First-principles data

orthorhombic Ca3PbH2 (Cmcm, no. 63), (110) face, thickness t = 20.8 Å by LDA -> E_vac − E_CBM 3.02 eV
orthorhombic RbSnCl3 (Amm2, no. 38), (010) face, thickness t = 15.2 Å by PBEsol (remark: doubtful: the cells may differ in a second way, such as a distortion that only some of them made, so their differences needn't come from the stated change) -> E_vac − E_CBM 3.08 eV
monoclinic Sr5S4Se (C2/m, no. 12), (100) face, thickness t = 12.3 Å by TM -> E_vac − E_CBM 2.53 eV
monoclinic Li2TeS3 (P21/c, no. 14), (001) face, thickness t = 11.5 Å by r²SCAN -> E_vac − E_CBM 4.44 eV